Within GFN1-xTB (tight binding), rhombohedral SnSi₆C₇ (space group R3m) (at 8 GPa) is found to have a mean atomic volume of 11.1 Å3/atom. trigonal GaIn₅N₆ (space group P3m1) (-2% uniaxial strain parallel to [112̄0]) was studied in GFN1-xTB (tight binding), where its mean atomic volume equals 16.4 Å3/atom. BiSbTe2 (space group P3m1) was studied in MACE-MPA-0+D3(BJ) (machine-learned potential), where its mean atomic volume equals 33.2 Å3/atom. Li2MgMn3O8 (space group R-3m) was studied in PET-OMat-S (machine-learned potential), where its mean atomic volume equals 10.3 Å3/atom.